Simulation summary

Cu3V2O8 (R-3m, rhombohedral) by r2SCAN+U → modulus of rigidity 46 GPa, elastic modulus 124 GPa
CrGeTe3 (R-3, rhombohedral) by r2SCAN+rVV10 → modulus of rigidity 19 GPa, elastic modulus 47 GPa
CsTi2BiTe (I4mm, tetragonal) by r²SCAN → modulus of rigidity 15 GPa, elastic modulus 39 GPa
ordered ScIn0.5Ga0.5 (Fm-3m, cubic) by r²SCAN → modulus of rigidity 22 GPa, elastic modulus 60 GPa
Ti6Al2N (I4/mmm) by r²SCAN → modulus of rigidity 51 GPa, elastic modulus 137 GPa
YFePdAs2 (P3m1, trigonal) by r²SCAN → modulus of rigidity 38 GPa, elastic modulus 100 GPa
Hg3As4O12I2 (P-1, triclinic) by r2SCAN+rVV10 → modulus of rigidity 23 GPa, elastic modulus 59 GPa
MnFe3In4O12 (Pmmn, orthorhombic) by r2SCAN+U+rVV10 → modulus of rigidity 74 GPa, elastic modulus 198 GPa
Pm3TlN (Pm-3m, cubic) by r2SCAN+rVV10 → modulus of rigidity 60.6 GPa, elastic modulus 148 GPa
Cr2Au2C (P-3m1, trigonal) by r²SCAN → modulus of rigidity 47 GPa, elastic modulus 128 GPa
LBO (LiB3O5) by r²SCAN → modulus of rigidity 49 GPa, elastic modulus 125 GPa
NiCr2GeO6 (R3, rhombohedral) by r²SCAN → modulus of rigidity 118 GPa, elastic modulus 303 GPa